First-principles data

## amorphous InGaZnO4 of low density (5.53 g/cm³), O atom (bonded to 3 In; 1.79 Å from the defect) at interstitial H (charge +1; as a hydroxyl; nearest metals Ga at 2.3 Å, In at 2.8 Å, In at 2.9 Å, In at 3.2 Å and In at 3.3 Å)
r2SCAN meta-GGA results
remark: not checked against measurements; a learned potential made the glass; without the cell's charged background, about 0.2 eV higher per unit of positive charge; with the core hole its sign may differ
initial-state O 1s core-level binding energy shift relative to the O average in the defect-free film: -0.06 eV
initial-state O 1s core-level shift (CLS) from the same atom's binding energy in the pristine structure: 0.34 eV